| compound | symmetry | method | formation energy [eV per atom] |
|---|---|---|---|
| tetragonal ZrCuAg₂ | I4/mmm, tetragonal | LDA | 0.00 |
| tetragonal Mg₂PtPd | P4/mmm, tetragonal | r2SCAN | -0.83 |